Simulation summary

Q: What does PBE give for trigonal ordered TlAlS0.5Se1.5 [P3m1]?
A: The mh* (harmonic average over directions) is 0.282 m_e.

Task: estimate the rVV10 result for orthorhombic AlB3N4 [Amm2] (at 1 GPa) (remark: doubtful).
Answer: mh* (harmonic average over directions) 1.352 m_e

Q: What does LDA give for monoclinic BiSbSe2Te [P2/m] (remark: doubtful: the gap is so narrow that the bands may be inverted)?
A: The mh* (harmonic average over directions) is 0.082 m_e.

Q: What does r2SCAN+rVV10 give for a sheet of GaTe (+2% biaxial strain in its plane)?
A: The mh* (harmonic average over directions) is 1.478 m_e.

Q: What does PBEsol give for La4Y2O9 [C2/m] (-2.25% biaxial strain in the (100) plane, other dimensions held)?
A: The mh* (harmonic average over directions) is 1.456 m_e, the E_strain is 16.60 meV per atom and the mean in-plane stress σ∥ (positive = tensile) is -8.223 GPa.

Q: What does LDA give for trigonal Al3As2Sb [P3m1]?
A: The mh* (harmonic average over directions) is 0.232 m_e, the polycrystalline shear modulus in the Voigt-Reuss-Hill approximation is 36.59 GPa, the E_Hill is 93.03 GPa, the elastic constant C11 is 122.7 GPa and the elastic constant C12 is 42.59 GPa.

Q: What does LDA give for layered Li2MnO3 [C2/m] (-1.6% uniaxial strain along [010]) (remark: doubtful)?
A: The mh* (harmonic average over directions) is 3.349 m_e.

Q: What does PBEsol give for hexagonal Zn2InGaO5 [P6_3/mmc] (+3% biaxial strain in the (0001) plane)?
A: The mh* (harmonic average over directions) is 2.895 m_e, the E_strain is 15.27 meV per atom and the mean in-plane stress σ∥ (positive = tensile) is 6.694 GPa.